{"formula": "PdPt3Ag2", "sg": "P-3m1", "xc": "r2SCAN meta-GGA", "interband ε2 (3 eV)": 11, "interband ε2 (5 eV)": 5.0}
{"formula": "La2Y2In", "sg": "R-3m", "xc": "r2SCAN meta-GGA", "interband ε2 (3 eV)": 8.7, "interband ε2 (5 eV)": 4.7}